Computed values

| Crystal | Symmetry | Case | Method | Result |
|---|---|---|---|---|
| cubic lanthanum titanium trioxide | Pm-3m | - | r²SCAN | average DOS within approximately ±0.2 eV of the Fermi level 0.396 states/eV per atom |
| N<sub>2</sub>WZr | P6<sub>3</sub>/mmc | lattice parameters set to WMoN<sub>2</sub> values | LDA | average DOS within approximately ±0.2 eV of the Fermi level 0.448 states/eV per atom |
| C<sub>2</sub>TaV | P4/mmm | - | PBE | average DOS within approximately ±0.2 eV of the Fermi level 0.511 states/eV per atom; average v<sub>F</sub> 5.123 10⁵ m/s; polycrystalline shear modulus in the Voigt-Reuss-Hill approximation 214.1 GPa; modulus of elasticity (Hill average) 521.5 GPa; elastic constant C<sub>11</sub> 587.8 GPa; elastic constant C<sub>12</sub> 220.3 GPa |
| BiF<sub>6</sub>Zn | R-3 | - | PBEsol | average DOS within approximately ±0.2 eV of the Fermi level 0.241 states/eV per atom |